HSE06 on r2SCAN geometries predicts that an O atom (bonded to 1 In, 1 Ga and 2 Zn at 1.85 to 2.16 Å) in underdense amorphous InGaZnO$_4$ of density 5.24 g/cm³ (defect-free, quenched sample 2) (remark: such values missed their lab check; a learned potential made the glass; the sign means little, as η is near 1) has a NQCC C_Q for ¹⁷O of 2.78 MHz.